Within HISS, cubic CuZn7Zr8 in No. 227 (widely separated impurity pair) (remark: doubtful: it includes the strain energy of another functional's geometry) is found to have an energy change ΔE on forming the pair from isolated defects of 0.092 eV. Neutral Mo on the W site (site 2 of 4) in monoclinic MoW4S7Se3 in No. 8 (30 atoms per supercell, pure elements as reference) was studied in HSE06 hybrid DFT (remark: doubtful: it includes the strain energy of another functional's geometry), where its ΔE_f equals -0.3 eV.